Computed values

Calculations on monoclinic AsMo2P3 (Cm, monoclinic) with r2SCAN meta-GGA yield a work of adhesion to Zn(0001) by r2SCAN of 0.63 J/m² and a wetting ratio with Zn(0001) by r2SCAN of 0.804.
With r2SCAN meta-GGA, we obtain for tetragonal AsCuHfSi (P4/nmm, tetragonal) (partner: Zn(0001), face: (1 1 0)) a work of adhesion to Zn(0001) by r2SCAN of 1.48 J/m² and a wetting ratio with Zn(0001) by r2SCAN of 1.902.
Calculations on tetragonal Ga2Mn (P4/mmm, tetragonal) with r2SCAN meta-GGA yield a work of adhesion to Zn(0001) by r2SCAN of 1.65 J/m² and a wetting ratio with Zn(0001) by r2SCAN of 2.114.
With r2SCAN meta-GGA, we obtain for cubic Cu2HfIn (Fm-3m, cubic) a work of adhesion to Zn(0001) by r2SCAN of 2.19 J/m² and a wetting ratio with Zn(0001) by r2SCAN of 2.807.
With r2SCAN meta-GGA, we obtain for cubic C4Nb3Zr (Pm-3m, cubic) a work of adhesion to Zn(0001) by r2SCAN of 0.96 J/m² and a wetting ratio with Zn(0001) by r2SCAN of 1.237.